Calculated properties

| formula | space group | theory | result |
|---|---|---|---|
| ZrPd3Ge2 | Pmc21 | DFT (r2SCAN) | NN Pd–Ge separation 2.40 angstrom; NN Zr–Ge separation 2.81 angstrom |
| VPtSi | Pnma | DFT (r2SCAN) | NN Pt–Si separation 2.35 angstrom; NN V–Si separation 2.59 angstrom |
| Ni8Ge2B3 | Pmmn, orthorhombic | DFT (r2SCAN) | smallest boron–boron separation d_min 1.81 angstrom; NN Ni–B separation 2.03 angstrom; NN Ni–Ge separation 2.34 angstrom |
| AuBe5-type UPt5 | - | DFT (r2SCAN) | smallest platinum–platinum separation d_min 2.63 angstrom; NN U–Pt separation 3.10 angstrom |
| SrMgIn | Pnma | DFT (r2SCAN) | NN Mg–In separation 2.97 angstrom; NN Sr–In separation 3.51 angstrom |
| Au2GaBi | R-3m, rhombohedral | DFT (r2SCAN) | NN Au–Ga separation 2.63 angstrom; NN Au–Bi separation 3.02 angstrom |
| Sr4Sb2O | P21/m, monoclinic | r2SCAN+rVV10 | NN Sr–O separation 2.29 angstrom; NN Sr–Sb separation 3.23 angstrom |
| CsTl2In3Br6 | C2/m | r2SCAN+rVV10 | NN In–Br separation 3.04 angstrom; NN Tl–Br separation 3.27 angstrom; NN Cs–Br separation 3.56 angstrom |